r²SCAN+rVV10 predicts that a full inhibitor layer of 1,3-diisopropylimidazol-2-ylidene (bound by IiPr → IiPr*) on a-Al2O3 (7.2 OH/nm²) (A = 1.11 nm², θ = 0.9 molecules nm⁻²) (remark: one more molecule would fit; one patch of a glass that a learned potential made; the slab has a lower form) has a surface coverage θ from the molecules' van der Waals radii of 0.46, a maximum pinhole diameter of 5.3 Å and a mean z_top of the molecules above the surface of 4.1 Å.
GGA-PBEsol predicts that polar orthorhombic Hf0.5Zr0.5O2 (space group Pca2_1) with 12.5% of the cations replaced by Al and 12.5% by Nb (no applied stress, random alloy modelled by one Hf12Zr12Al4Nb4O64 SQS, single-domain, axis convention: 1 the longest axis, 3 parallel to P on the fluorite-referenced branch) (remark: not checked against measurements; functionals disagree widely) has a d33,f piezo coefficient of a clamped thin film (c-axis direction) of -6.50 pm/V.